Simulation summary

When monoclinic TaCsAsPO$_{8}$ (Cm) is calculated with SevenNet-l3i5 (machine-learned potential) (remark: doubtful: the cell and its end members may not have kept one structure), the ΔE$_{mix}$ vs. C2/m CsTaP$_{2}$O$_{8}$ and C2/m CsTaAs$_{2}$O$_{8}$ is 5.375 meV/atom.